Simulation summary

Formula, Space group, System, Method, d_min(O-Ti) [Å], O offset from the nearest ideal Ti position [Å]
Ti (titanium), P6_3/mmc, "O interstitial, lowest-energy site, O coordinated by 6 Ti", r²SCAN, 2.08, 2.05